DFT results

PtPdNiGa (Pmmm) by HSE12s => DOS within ~0.2 eV of EF 0.203 states/eV per atom, spin polarization ratio near the Fermi energy -13.01 %, largest atomic spin magnetic moment 0.967 μ_B
LuNi₆Se₈ (Fm3̄m, no. 225) by r²SCAN-L => DOS within ~0.4 eV of EF 0.726 states/eV per atom
CSe₂ (Cmce, no. 64), 3 GPa by HSE06 => theoretical smallest valence-to-conduction band gap at the same k-point 2.103 eV
CoFeMnNi (Pmmm, no. 47), 3 GPa by MACE-MPA-0 (machine-learned potential) => average volume per atom 11 Å3/atom
Co₅Si (Cmmm, no. 65) by BEEF-vdW => formation energy from the elements -0.1 eV/atom
Cs₂O₄U (I4/mmm, no. 139) by r²SCAN+D4 => static dielectric constant 12
Sc3S4 (Cmmm) by HSE06 (remark: doubtful: it includes the strain energy of another functional's geometry) => formation energy from the elements -2.1 eV/atom
LiNbRhIn (F-43m) by r2SCAN => elastic stiffness constant C44 91.07 GPa, Voigt-Reuss-Hill Poisson ratio ν_VRH 0.297, polycrystalline P-wave velocity 5.377 km/s, polycrystalline transverse sound velocity 2.887 km/s, Debye temperature ΘD from the average sound velocity 383.2 K
CrCo5 (Amm2) by MACE-MPA-0 (machine-learned potential) => B0 209 GPa
CaGe₂O₆Zn (R3̄, no. 148) by MACE-MPA-0 (machine-learned potential) => formation energy from the elements -2.0 eV/atom
tetragonal NaTaO3 (P4/mbm) by PBEsol => theoretical smallest valence-to-conduction band gap at the same k-point 2.635 eV [expt.: NaTaO3 (perovskite, Pnma): band gap 4.0 eV (powder, solid-state synthesis at 850 °C)]
As₃Gd₂Hg₂Pt₄ (I4₁/amd, no. 141) by PBE+U => formation energy from the elements -0.6 eV/atom
CsRhS₂ (R3m, no. 160) by HSE06 => theoretical band-gap energy 2.2 eV
Ca₂HfNbSe₆ (P4/mmm, no. 123) by vdW-DF (remark: doubtful: it includes the strain energy of another functional's geometry) => formation energy from the elements -1.1 eV/atom
AlAs₇Ga₆InSb (Cm, no. 8) by LAK => electron effective mass m* 0.09 m0
Cu₂Ga₂Sn (P3̄m1, no. 164) by r2SCAN => lowest q = 0 optical phonon frequency ν_opt (minus sign if imaginary) 62.90 cm^-1